Calculated properties

Calculations on S in the asymmetric 52.2° Σ75 (3 4̄ 0)/(2 1̄1 10) boundary of a bcc Mo bicrystal (lowest arrangement found, 2.69 solute atoms per nm²) with PBEsol (remark: not checked against measurements) yield a segregation energy per solute, mean, from its most favourable site in bulk Mo (negative if bound) of -2.69 eV.